Simulation summary

β-gallium sesquioxide, interstitial Li (Li_i), charge +1, atom: O with 1 Li at 1.75 Å and 3 Ga at 1.89 to 1.99 Å, 1.8 Å from the defect by PBEsol ΔSCF on r2SCAN geometries (remark: such values missed their lab check) => O 1s core-level shift relative to the same site in the perfect crystal 0.62 eV, O 1s XPS chemical shift vs. the mean of all oxygen sites in the defect-free crystal 0.40 eV
Si-terminated bare CoSi2(111) surface (outermost trilayer Si-Co-Si), intact adsorbed NH2, areal coverage of 0.91 per square nanometer by r2SCAN on r2SCAN+rVV10 geometries => work function with the adsorbate present 4.71 eV
*Ta(CH3)Cl → *TaCl + *CH3 on the Al-terminated (110) facet of Al3Ta by RPBE//rev-vdW-DF2 (remark: the saddle has no imaginary mode on a rigid slab) => E_TS − E_IS, with the adsorbed reactant as initial state 0.77 eV
hydroxylated α-cristobalite SiO2(101) (single silanols, 4.9 OH/nm²), Hf atom (in C12H15HfO; bonded to O and 10 C, and to O of the surface) of the adsorbed product of the step O-Hf(MeCp)2(OMe)* + H2O + H2O → O-Hf(MeCp)2(OH)* + MeOH + H2O (earlier: Hf(MeCp)2Me(OMe) binds at O-H and loses Me as CH4), areal coverage of 0.61 per square nanometer by HSE06 ΔSCF on r2SCAN+rVV10 geometries (remark: its lab check passed, but had no case like this; its calibration, in a metal, may not carry over; the product may have lower forms; less sure for a transition metal in a compound) => Hf 4f7/2 core-level binding energy (CLBE, from the surface's pre-adsorption vacuum level, aligned to one measured peak) 21.84 eV
solid TiO2 (P42/mnm), etch reaction TiO2(s) + 4 HCOOH(g) → Ti(HCOO)4(g) + 2 H2O(g) by r2SCAN+rVV10 => energy of the overall reaction per atom removed 0.74 eV
gaseous AlCl2(OPh)⁺, doublet, cation of: dichloro(phenoxo)aluminium by ωB97X-D3(BJ) => min. Al-Cl distance (centre to ligand) 2.033 Å, max. central atom-ligand distance d(Al-Cl) 2.047 Å, internuclear separation R(Al–O) 1.756 Å, bond angle ∠(Cl–Al–Cl) 131 degrees, minimum bond angle θ(Cl–Al–O) 114 degrees, widest angle at aluminum between Al–Cl and Al–O bonds 115 degrees
electron-induced loss of a singly charged fluorine cation from gas-phase TeOF4 leaving neutral TeOF3 and 2 free electrons by CCSD(T)//ωB97X-D3(BJ) (remark: not checked against measurements) => thermochemical threshold at 0 K 20.81 eV
rutile TiO2 supercell (8 formula units) with 1 Sr substituting for Ti and 2 F for O, energetically preferred among the configurations studied, no residual stress, space group No. 44 (Imm2), a ≤ b (ideal rutile host axes), monodomain at 0 K with strain held fixed by LDA (remark: the same calculation in r2SCAN+rVV10 missed its lab check; a very soft mode makes the permittivity uncertain along one axis; undoped rutile TiO2 comes out much too soft) => lowest principal static dielectric constant 12.6, intermediate principal value of the static permittivity tensor 28.8, static relative permittivity ε_r (maximum principal value) 55.0
BN adsorbed on Al-terminated RuAl(100) by optB88-vdW//rev-vdW-DF2 (remark: the same calculation in rev-vdW-DF2 missed its lab check) => formation energy w.r.t. BH3(g) + NH3(g) + H2(g) -0.56 eV
the reaction AlH(N(CH3)2)* → AlH* + N(CH3)2* on Al-terminated γ-TiAl(110) by r2SCAN+rVV10//rev-vdW-DF2 (remark: the same calculation in rev-vdW-DF2 missed its lab check; the slab's lower magnetic state isn't used) => E_TS − E_IS, with the adsorbed reactant as initial state 0.83 eV
amorphous In-Zn oxide (In:Zn = 5:1), O atom (bonded to 3 In and 1 Zn; 3.20 Å from the defect) at an O vacancy holding two H (charge +2; as one H on metal and a hydroxyl; the missing O was bonded to 4 In and 1 Zn; nearest metals Zn at 2.0 Å, In at 2.3 Å, In at 2.6 Å, In at 2.7 Å and In at 2.8 Å) by r2SCAN (remark: such values missed their lab check; a learned potential made the glass) => ¹⁷O QCC (C_Q) -3.04 MHz, asymmetry η_Q of the quadrupole coupling tensor 0.67
MoOBr3 adsorbed on Mo(111) by optB88-vdW//rev-vdW-DF2 (remark: the same calculation in rev-vdW-DF2 missed its lab check; some starts fell apart, so it may be short-lived) => surface binding energy of the adsorbate, E_b (negative if bound) -5.61 eV, E_f (vs. Mo(s), HBr(g), H2O(g), H2(g)) -6.64 eV
H-covered Si(001)-2×1, band of the rock of BH2 bonded to two Si (one mode per cell) at the reacting site after the step BH3(g) + H* → BH2* + H2(g) (at a surface Si atom), 2.4 nm² cell by r2SCAN+rVV10 (remark: the product may have lower forms) => fraction of the band's vibrational character from the assigned motion 77 %
free-standing (001) slab of monoclinic (P21/c) HfO2 with 6 cation layers, with 2 NH in place of 2 O per face in a 26 Å² surface unit cell by r2SCAN+rVV10 (remark: not checked against measurements) => effective coordination number (ECN) in cation layer 1 from the surface, top and bottom averaged 5.0, effective coordination number (ECN) in cation layer 2 from the surface, top and bottom averaged 6.6, effective coordination number (ECN) in cation layer 3 from the surface, top and bottom averaged 6.7
*SiH3N(C(CH3)(NCH3))(CH3) → *Me-amd + *SiH3 over Ru(10-15), Me-amd: N,N'-dimethylacetamidinate by r2SCAN+rVV10//rev-vdW-DF2 (remark: the same calculation in rev-vdW-DF2 missed its lab check; it probably has a faster way to split; further bonds break past the saddle) => E_TS − E_IS, with the adsorbed reactant as initial state 0.98 eV, transition-state energy relative to the gas-phase reactant -4.29 eV
the aqueous equilibrium [La(H2O)9]³⁺ + C2O4²⁻ ⇌ [La(C2O4)(H2O)6]⁺ + 3 H2O, ligand, in any protonation state: oxalate by r2SCAN-D4/SMD//B3LYP-D4 with 12 explicit outer waters (remark: the same calculation in ωB97M-V/SMD missed its lab check; the method's mean absolute error on like measurements is 1.9 log units) => binding constant expressed as log10 K at 25 °C 7.2